Simulation summary

When V$_{2}$Ru in I4/mmm is calculated with r2SCAN meta-GGA, the worst-axis ρ$_{0λ}$ is 9.47 ×10⁻¹⁶ Ω m².
We ran r2SCAN meta-GGA on Fe5Co4 in I4/mmm and found that its reflectance at 450 nm is 50 %, its reflectance at 550 nm is 51 %, its reflectance at 633 nm is 54 % and its reflectance at 650 nm is 54 %.
When K$_{4}$Na$_{2}$Pd(HIO$_{6}$)$_{2}$·8H$_{2}$O in P-1 is calculated with r2SCAN meta-GGA, the second-order elastic constant C$_{44}$ is 13.3 GPa, the second-order elastic constant C$_{55}$ is 4.7 GPa, the second-order elastic constant C$_{66}$ is 16.1 GPa, the second-order elastic constant C$_{14}$ is -1.6 GPa, the second-order elastic constant C$_{15}$ is 1.7 GPa and the second-order elastic constant C$_{16}$ is -0.1 GPa.
When C$_{15}$H$_{11}$Br$_{2}$N$_{3}$Zn in C2/c is calculated with r2SCAN+rVV10, the average Bader volume of Zn is 11.5 Å³, the average Bader volume of C is 10.0 Å³, the average Bader volume of N is 13.1 Å³, the average Bader volume of H is 6.1 Å³ and the average Bader volume of Br is 41.6 Å³.
We ran r2SCAN + SOC on Ba$_{3}$Br$_{2}$F$_{4}$ in I4/mmm and found that its SO split-off energy is 0.51 eV, its energy separation of the spin-split valence bands is 0.00 meV, its spin-splitting coefficient α$_{VB}$ is 0.00 eV Å, its spin splitting of the conduction band is 0.00 meV and its CB spin-splitting coefficient α is 0.00 eV Å.
When Ni9SiSb2 in P4/mmm is calculated with r2SCAN meta-GGA, the DOS at E$_{F}$ with SOC is 0.64 per eV per atom.
We ran r2SCAN+rVV10 on C$_{5}$H$_{7}$I$_{3}$N$_{2}$ in P-1 and found that its conduction-band density-of-states effective mass is 4.7 m_e, its electron effective density of states (Nc) at 300 K is 2.5e+20 cm^-3, its spacing of the two lowest CBs is 0.33 eV, its m$_{h}$* is 3.0 m_e, its m$_{dh}$* is 5.3 m_e and its N$_{V}$ (300 K) is 3e+20 cm^-3.
When Ca$_{6}$Sn$_{2}$NCl in Fm-3m is calculated with r2SCAN+rVV10, the conduction-band density-of-states effective mass is 0.32 m_e, the electron effective density of states (Nc) at 300 K is 4.5e+18 cm^-3, the spacing of the two lowest CBs is 0.00 eV, the m$_{h}$* is 0.099 m_e, the m$_{dh}$* is 0.31 m_e and the N$_{V}$ (300 K) is 4.2e+18 cm^-3.
When Ni$_{2}$IrSe$_{6}$ in C2/m is calculated with r2SCAN+rVV10, the electric field gradient V$_{zz}$ at Ni is 1.18 ×10²¹ V/m², the η$_{Q}$(Ni) is 0.52, the Ni quadrupolar coupling constant C$_{Q}$ (absolute value) is 4.62 MHz and the highest Ni NQR frequency is 2.41 MHz.
When rubidium hexafluoroantimonate (RbSbF$_{6}$) in R-3 is calculated with r2SCAN meta-GGA, the m* of holes parallel to the (001) plane is 23 m_e and the hole mass parallel to the c-axis is 42 m_e.
When VTcSe$_{4}$ in Cm is calculated with r2SCAN+rVV10, the electric field gradient V$_{zz}$ at V is -4.44 ×10²¹ V/m², the η$_{Q}$(V) is 0.59, the V quadrupolar coupling constant C$_{Q}$ (absolute value) is 5.59 MHz, the highest V NQR frequency is 1.15 MHz, the electric field gradient V$_{zz}$ at Tc is -11.3 ×10²¹ V/m² and the η$_{Q}$(Tc) is 0.85.
We ran r2SCAN+rVV10 on C$_{4}$H$_{14}$Br$_{2}$N$_{2}$O in C2/c and found that its N quadrupolar coupling constant C$_{Q}$ (absolute value) is 1.07 MHz, its highest N NQR frequency is 1.04 MHz, its electric field gradient V$_{zz}$ at Br is -5.18 ×10²¹ V/m², its η$_{Q}$(Br) is 0.89, its Br quadrupolar coupling constant C$_{Q}$ (absolute value) is 38.7 MHz and its highest Br NQR frequency is 21.7 MHz.
When Ni$_{8}$In$_{2}$As in P4/mmm is calculated with r2SCAN meta-GGA, the G-modulus is 63.5 GPa, the tensile modulus is 170 GPa, the Poisson's ratio ν is 0.34, the ρ is 9.18 g/cm3, the bulk modulus under hydrostatic loading is 174 GPa and the elastic anisotropy (universal index) is 0.94.
When Sr2MgAu4Al3 in P-4m2 is calculated with r2SCAN meta-GGA, the calculated VBM–CBM gap is 0.00 eV.
We ran r2SCAN meta-GGA on ScZr$_{3}$Ni$_{2}$ in Pmc2$_{1}$ and found that its compression modulus is 102 GPa.
We ran HSE06 hybrid DFT on PbInBr$_{2}$F in Pmmn and found that its calculated VBM–CBM gap is 3.01 eV.
We ran r2SCAN meta-GGA on SrCuGe in P-6m2 and found that its mean Bader charge on strontium atoms is 1.39 e, its mean Bader charge on copper atoms is -0.45 e and its mean Bader charge on germanium atoms is -0.94 e.
When CaMgPd$_{2}$Al$_{2}$ in P-3m1 is calculated with r2SCAN meta-GGA, the ε$_{1}$ at 633 nm is -14 and the imaginary part of the relative permittivity at 633 nm is 12.
We ran HSE06 hybrid DFT on ordered Sr$_{0.5}$Ca$_{0.5}$S$_{3}$ in C2 and found that its calculated VBM–CBM gap is 2.04 eV.
When PtAuZn6 in R-3m is calculated with r2SCAN meta-GGA, the 5d orbital population per Pt atom (occupied states) is 9.4, the centre of gravity of the occupied Pt 5d states with respect to the Fermi energy is -3.75 eV, the 5d orbital population per Au atom (occupied states) is 9.8, the centre of gravity of the occupied Au 5d states with respect to the Fermi energy is -5.57 eV, the 3d orbital population per Zn atom (occupied states) is 10 and the centre of gravity of the occupied Zn 3d states with respect to the Fermi energy is -8.08 eV.
We ran HSE06 hybrid DFT on C$_{4}$H$_{4}$CuO$_{6}$ in P2$_{1}$2$_{1}$2 and found that its calculated VBM–CBM gap is 4.04 eV.
We ran r2SCAN+U on Sr$_{2}$Co$_{2}$O$_{5}$ in P4/mmm and found that its electric field gradient V$_{zz}$ at Sr is -4.52 ×10²¹ V/m², its η$_{Q}$(Sr) is 0.82, its Sr quadrupolar coupling constant C$_{Q}$ (absolute value) is 33.3 MHz and its highest Sr NQR frequency is 5.24 MHz.
When RbCuPdF5 in Imma is calculated with r2SCAN+U, the 4p orbital population per Rb atom (occupied states) is 6.0, the centroid of the occupied Rb 4p PDOS (E$_{VBM}$ = 0) is -9.94 eV, the 3d orbital population per Cu atom (occupied states) is 9.1, the centroid of the occupied Cu 3d PDOS (E$_{VBM}$ = 0) is -4.98 eV, the 4d orbital population per Pd atom (occupied states) is 8.4 and the centroid of the occupied Pd 4d PDOS (E$_{VBM}$ = 0) is -2.34 eV.
When La$_{6}$GeP$_{2}$S$_{3}$ in C2/m is calculated with r2SCAN+rVV10, the second-order elastic constant C$_{46}$ is -10.0 GPa.